DFT results

isolated slab with 6 metal-atom layers built from bulk P42/nmc ZrO₂ in the (101) orientation, subsurface co-doped with 1 Nb for Zr and 1 N for O per 45 Å² cell (second cation layer), clean, cell for indices 3.6 × 3.6 × 5.2 Å
functional: r²SCAN+rVV10
remark: not checked against measurements
mean change on doping in the bond vectors of cation layer 1, counted from the face near the dopants: 0.27 Å
mean change on doping in the bond vectors of cation layer 2, counted from the face near the dopants: 0.16 Å
mean change on doping in the bond vectors of cation layer 3, counted from the face near the dopants: 0.09 Å
mean change on doping in the bond vectors of cation layer 4, counted from the face near the dopants: 0.04 Å
mean change on doping in the bond vectors of cation layer 5, counted from the face near the dopants: 0.02 Å
mean change on doping in the bond vectors of cation layer 6, counted from the face near the dopants: 0.05 Å

a-InGaO (In:Ga = 1:1), O atom (bonded to 2 In and 1 Ga; to 4 In without the defect; 3.33 Å from the defect) at interstitial H (charge -1; as a hydroxyl; nearest metals Ga at 2.4 Å, In at 2.5 Å, In at 2.6 Å, Ga at 2.6 Å and Ga at 2.8 Å)
functional: DFT (r2SCAN)
remark: such values missed their lab check; a learned potential made the glass; it may ionize in a larger cell; metals trap two of the electrons, and in HSE06 such forms are almost never as stable as charge +1; includes a lasting rearrangement of the glass
¹⁷O quadrupole coupling constant (C_Q): 5.89 MHz
quadrupole asymmetry parameter η: 0.66

HfO₂(001) (monoclinic, fluorinated, bridging F: 7.6 nm⁻²), F atom (bonded to Cl, and to Hf of the surface) of intact adsorbed ClF3, surface concentration Γ = 0.95 nm⁻²
functional: HSE06 ΔSCF on r²SCAN+rVV10 geometries
remark: its lab check passed, but had no case like this; one of several forms of this termination; the surface is metastable, as it has a lower form; at best metastable, as a reacted form is lower; less sure, as electrons probably drifted into a level that the hole pulls down
binding energy E_b of the fluorine 1s level with respect to the vacuum level of the surface without adsorbates (calibrated to one measured line): 691.57 eV

perovskite BaTiO3 with 2 Er for Ti and 1 O vacancy in 8 formula units, lowest arrangement found, stress-free, space group P1, pseudocubic axes a ≤ b ≤ c, single domain at 0 K and fixed strain
functional: DFT-LDA
remark: the same calculation in r2SCAN+rVV10 missed its lab check
dielectric constant along c between fields of ±1 MV/cm: 29.9
electric polarisation induced by a 1 MV/cm field in the less polarisable sense of the c axis: 2.45 μC/cm2
energy-storage density W at E = 1 MV/cm (E ∥ c, stiffer polarity): 1.21 J/cm³
induced polarization P_ind at E = 1 MV/cm (along c, softer polarity): 2.68 μC/cm2
stored energy density W at E = 1 MV/cm (E ∥ c, softer sense): 1.36 J/cm³

gallium antimonide (GaSb) in F4̄3m, Cd_Ga substitutional defect at a 90° Shockley partial with Sb core, Burgers vector 1/6⟨112⟩, line along ⟨110⟩, glide plane (111), core structure: glide set, with the double-period reconstruction, one defect per 17.3 Å of line
functional: DFT (r2SCAN)
remark: this method missed its lab check in Si; includes the potential of a charged line, which depends on the cell
segregation energy to the dislocation with E_F at VBM + 0.07 eV, sign chosen so that positive means attraction: 0.60 eV
segregation energy to the dislocation with E_F at VBM + 0.35 eV, sign chosen so that positive means attraction: 0.60 eV

pristine α-Al₂O₃(11̄02), ordered monolayer of the thiol C18H38S (R-SH → RS* + H*, R = octadecyl, H* on a surface anion)
functional: rev-vdW-DF2
remark: this kind of calculation missed its lab check
surface coverage giving the lowest energy per molecule, out of 2.74 and 4.11: 4.11 molecules/nm²

indium gallium zinc oxide (ZnInGaO₄) in R3m, substitutional Ag on the In site (AgIn), ordered host lattice, charge-neutral defect with 2 unpaired electron spins, N_defect = 1 x 10^20 cm^-3
functional: PBEsol (partly with r²SCAN force constants) + T-matrix and Boltzmann transport
remark: the same calculation in r2SCAN missed its lab check; leaves out scattering by the defect's spin or reorientation; the change in the bonds probably reaches beyond the atoms calculated; the real, disordered material conducts heat much less well
mean inverse phonon lifetime at 0.5 THz from the defect mass difference alone: 6.4e-05 ns⁻¹
mean inverse phonon lifetime at 1 THz from the defect mass difference alone: 0.0010 ns⁻¹
mean inverse phonon lifetime at 1.5 THz from the defect mass difference alone: 0.0058 ns⁻¹
mean inverse phonon lifetime at 2 THz from the defect mass difference alone: 0.019 ns⁻¹
mean inverse phonon lifetime at 3 THz from the defect mass difference alone: 1.5 ns⁻¹
mean inverse phonon lifetime at 4 THz from the defect mass difference alone: 0.47 ns⁻¹

molybdenum (Mo) in Im3̄m, interstitial hydrogen atom paired with a substitutional sulfur atom on the molybdenum site, 3.76 Å pair in a 108-site cell, 1 host atom common to both first shells, H–Mo coordination number 4
functional: DFT (r2SCAN)
S off-site displacement: 0.25 Å

zinc-blende ZnS, substitutional W on the Zn site (WZn)
functional: DD-RSH-CAM
nearest-neighbour W–S distance, charge state 0: 2.38 Å
distance of the W atom from the lattice site, charge 0: 0.12 Å
nearest-neighbour W–S distance, charge state -1: 2.39 Å
distance of the W atom from the lattice site, charge -1: 0.39 Å

the reaction Hf(N(CH3)2)4(NH2)* + H* → Hf(N(CH3)2)3(NH2)* + HN(CH3)2* on Hf/N-terminated HfN(100)
functional: RPBE//rev-vdW-DF2
remark: this method puts whole depositions too far uphill
reaction energy with each species adsorbed separately: -0.21 eV

bare Ru(0001), band of the skeletal bend at N bonded to two C and two Ru (mixed with the antisymmetric Ru-N stretch of N bonded to two C and two Ru; skeletal bend at Ru bonded to N and 9 Ru; the lower in wavenumber of 2 such; one mode per cell) at the reacting site before the step SiMe3* → SiMe2* + Me* (earlier: SiMe3(NMe2) dissociates at its bond to NMe2), 1.0 nm² cell
functional: r²SCAN+rVV10
weight of the assigned motion in the band: 40 %

interstitial H in a non-crystalline In-Ga-Zn mixed oxide (In:Ga:Zn = 2:1:3 by moles of metal), sample-averaged, Fermi level at the conduction band minimum (n-type limit), ½H₂ reference
functional: hybrid DFT (HSE06)
remark: a learned potential made the glass; the activation energy is too high, to judge by measurements
E_f + E_m (lowest formation energy, long-range migration barrier), q = +1: 0.07 eV

3C-SiC in F-43m, Te on Si's site next to a vacancy of Si, in the lowest form on its migration path
functional: hybrid DFT (HSE06)
remark: a rival form or path lies close; not checked against measurements
P_min (q = +1, E_F at VBM), lowest principal value of the elastic dipole tensor P_ij (P > 0 for expansion): -24.7 eV
intermediate principal value of the force dipole tensor (elastic dipole, positive for dilation of the crystal) in the +1 charge state, E_F at the valence band top: 3.1 eV
most positive principal value of the elastic dipole tensor for charge state +1, Fermi level pinned at the VBM (positive for an expansive defect): 12.4 eV

Cl_O in amorphous In-Ga oxide (In:Ga = 1:5), site: O, original bonds: O–Ga 1.85 Å, O–Ga 1.90 Å, O–Ga 1.91 Å
functional: HISS
remark: a learned potential made the glass; not checked against measurements; one site in one model; includes a lasting rearrangement of the glass
charge-state transition level (+/-) under the CBM: -0.33 eV

LaF₃(0001), ligand transfer F* + SiF2Cl2 → Cl* + SiF3Cl, which hands Cl to a top La atom (originally bonded to 9 F), 1.33 nm² surface cell
functional: ωB97M-V//r²SCAN+rVV10
remark: r2SCAN+rVV10 missed its lab check on barriers; a higher saddle may lie on the way; other bonds change too; the saddle covers only a later part of the step
saddle-point energy relative to the separated reactants: -0.46 eV

dissociation of adsorbed Ti(N(CH₃)₂)3 into adsorbed Ti(N(CH₃)₂)2 and adsorbed N(CH₃)₂ on Ti₅Si₃(0001) with Si/Ti termination
functional: r²SCAN+rVV10//rev-vdW-DF2
remark: this method puts whole depositions too far uphill; run without spin, with rev-vdW-DF2's change with spin added; the program warned about an electronic state
reaction energy with each species adsorbed separately: -0.45 eV